First-principles data

- CsNa2CuS2 (I4/mmm), (100) surface, 7.4 Å film: HSE12 (remark: doubtful: the cells may differ in a second way, such as a distortion that only some of them made, so their differences needn't come from the stated change) electron affinity 1.9 eV